GGA-PBEsol run on CdPbAs2 (space group P-4m2) finished: formation energy = 0.07 eV/atom
r2SCAN+D3(BJ) run on cadmium gallium arsenide CdGa2As2 (space group Cmmm) finished: formation energy = 0.13 eV/atom
PBE+U run on mercury manganese iron oxide HgMnFeO4 (space group Pc) finished: formation energy = -1.43 eV/atom
revTPSS run on lutetium gallium aluminum oxide Lu2GaAlO6 (space group C2/m) (remark: doubtful: it includes the strain energy of another functional's geometry) finished: formation energy = -3.00 eV/atom
PBE+U run on silver chromium nickel oxide Ag3Cr2NiO6 (space group C2/m) finished: formation energy = -1.41 eV/atom
PBE+U run on strontium manganese fluoride Sr2Mn7F18 (space group P-1) finished: formation energy = -3.21 eV/atom
MACE-MPA-0 (machine-learned potential) run on SnAsGe2 (space group Pmm2) finished: formation energy = 0.17 eV/atom
r²SCAN run on tungsten vanadium carbide WVC2 (space group Pmm2) finished: formation energy = -0.16 eV/atom